Within DFT-PBEsol, trigonal BaSn2Te3 [P-3m1] is found to have a bulk modulus of 41 GPa.
Within PET-MAD-S 1.6 (machine-learned potential), monoclinic ordered AlSn0.5Ge0.5Se1.5S0.5 [Cm] is found to have a bulk modulus of 33 GPa.